Computed values

I4₁/amd YSi₂ (101) on I-42d AgInTe₂ (110) / r2SCAN+rVV10 (remark: this method failed a lab check: work of separation) / work of interfacial separation: 1.37 J m-2
F-43m InAs (100) grown on F-43m CdSe (100), fit 3 / HSE06 / valence band offset Ev(film) − Ev(substrate): 0.58 eV
V₃Si/O-terminated diamond (110) interface / r2SCAN / γ_int: -3.20 J m-2
P4/nmm CaHBr (001) grown on Cc Cu₂GeSe₃ (010) / r2SCAN+rVV10 with HSE06 band edges / valence band offset Ev(film) − Ev(substrate): -2.12 eV / conduction band offset Ec(film) − Ec(substrate): 2.55 eV